First-principles data

Formula & Symmetry & System & Theory & Remark & Substitution energy [eV] \\
\hline
Ta₂NbWSe₈ & Pmm2, No. 25 & bismuth atom occupying a selenium lattice site (next to 1 Ta and 2 W), site fraction 1/16 & HSE06 & doubtful: it includes the strain energy of another functional's geometry & 2.2 \\
PbZrO₃ & Imma, No. 74 & gallium atom occupying a lead lattice site, site fraction 1/8 & SevenNet-0 (machine-learned potential) & - & 0.8 \\